DFT results

Within GGA-PBEsol, Li₂PdZnO₄ (space group P2/m) is found to have a V/N of 9 Å³/atom.
Within r²SCAN, ordered TlO₃Br₀.₅Cl₀.₅ (space group R3m) is found to have a V/N of 18 Å³/atom.